Computed values

cubic intermetallic LiPdAl₂ [#225] by DFT-r2SCAN → interband imaginary permittivity ε″ at 3 eV 17, interband imaginary permittivity ε″ at 5 eV 5.5
trigonal NaLiZnS₂ (sodium lithium zinc sulfide) [#156] by DFT-r2SCAN → average electron effective mass 0.25 m_e